| crystal | space group | theory | result |
|---|---|---|---|
| CuCo2Ti3 | #123 | GGA-PBEsol | unit-cell parameter a 2.952 Å; unit-cell parameter c 8.990 Å; ρ 6.889 g/cc; average nearest-neighbor distance 2.555 Å; minimum distance between any two atoms 2.541 Å |
| Sn8Pb8Se4SbTe11 | #160 | r²SCAN | unit-cell parameter a 8.951 Å; unit-cell parameter c 44.13 Å |